First-principles data

When InN (P63mc) is measured, the electron affinity is 5.8 eV (approximate).
Q: What does DFT-PBE give for a wurtzite InN(11-20) slab (space group P6_3mc) (8.8 Å thick film)?
A: The electron affinity is 4.90 eV.